Calculated properties

formula, space group, case, functional, remark, result
Hf2NbO6, P-3m1, "+3% biaxial strain in the (0001) plane, other dimensions held", r2SCAN, -, average in-plane stress (tensile positive) 15.68 GPa
NbVC2, "P4/mmm, No. 123", -, PBE, doubtful: it includes the strain energy of another functional's geometry, ΔHf -0.5 eV per atom
AuCuNiSn, F-43m, -, PBEsol, -, electronic density of states near the Fermi level (within about 0.2 eV) 0.466 states/eV per atom; Fermi velocity averaged over the Fermi surface 7.080 10⁵ m/s
K5Cd2As3, "I4/mmm, No. 139", -, r2SCAN, -, ΔHf -0.4 eV per atom
WTiSiGe, Pmm2, -, r2SCAN, -, ΔHf -0.2 eV per atom
Cs3RbF4, Cmmm, -0.75% uniaxial strain along [100], PBE0@PBE, -, theoretical minimum vertical band gap 8.019 eV
MgSnO3 (magnesium metastannate), "R32, No. 155", at p = 5 GPa, PET-OMat-S (machine-learned potential), -, cell volume per atom 11 A^3/atom
In3Al2GaSe6, -, "free-standing 2D crystal, in the In3Al2GaS6 lattice", LDA, doubtful, electron affinity 4.4 eV
Cd3SSe2, I-4m2, -, SevenNet-0 (machine-learned potential), -, lowest optical-branch frequency at the BZ center (negative for an imaginary mode) 41.93 cm^-1
Zr3Si5C8, "P-4, No. 81", biaxially strained by +0.5% in the (100) plane, LDA, doubtful: the gap is so narrow that the bands may be inverted, hole effective mass mh* harmonically averaged over directions 0.685 m_0
Bi2SbS3, P-3m1, -, LDA, -, ΔHf -0.2 eV per atom
MgZn2O3, P3m1, -2% uniaxial strain along [1-100], rigid-ion Morse (force field), -, cell volume per atom 12 A^3/atom